| Crystal | Symmetry | Method | Result |
|---|---|---|---|
| LiMg2 | P-3m1 | MEAM (force field) | C44 6.77 GPa |
| SbNbS₄ | I4̄ | MACE-MPA-0 (machine-learned potential) | average volume per atom 30.6 Å^3/atom |